Simulation summary

formula & symmetry & functional & calculated energy band gap [eV] \\
\hline
SrScPt2Ga2 & P-3m1 & HSE06 hybrid DFT & 0.0 \\
Rb4RuO4 & C2/m & mBEEF & 0.7 \\
Sr2HgGe & Fm-3m & HSE06 hybrid DFT & 0.2 \\
Sr3Ni2O5 & Immm & PBEsol+DMFT & 0.8 \\